Calculated properties

Task: estimate the r²SCAN+rVV10 result for rhombohedral As1 Mo1 S1 Tl1 (R3m).
Answer: mean atomic volume 20.4 Å^3/atom

Task: estimate the r²SCAN+U result for tetragonal Cr1 O6 Ru1 Sb1 (P4$_2$nm).
Answer: calculated density 6.37 g cm⁻³ and energy above the lowest-energy combination of other phases 6 meV/atom